Simulation summary

Cu2Ge4SbAs5 (space group Cm)
functional: HSE06
computed E_gap: 0.00 eV

B2NP (space group I-42d)
functional: B3PW91
computed E_gap: 3.79 eV

Ag3SnF7 (space group Cm), at 2 GPa
functional: OFR2
computed E_gap: 0.71 eV

rock salt aluminum nitride
functional: HSE06
computed E_gap: 6.14 eV
experiment: AlN (phase not stated): band gap 6.2 eV (extrapolated to 0 K, Varshni fit)

Au2BaP4 (space group Immm), cell parameters taken from BaNi2P4
functional: PBEsol
computed E_gap: 0.00 eV

Rh2ZrHfP2 (space group R3m)
functional: HSEsol
computed E_gap: 1.78 eV

YAlF6 (space group Fm-3m), -1.5% biaxial strain in the (001) plane
functional: HISS
computed E_gap: 10.76 eV

LaBaTe2 (space group R-3m), (0001) biaxial strain, ε∥ = +2%, ε⊥ = 0
functional: HSE06
computed E_gap: 0.00 eV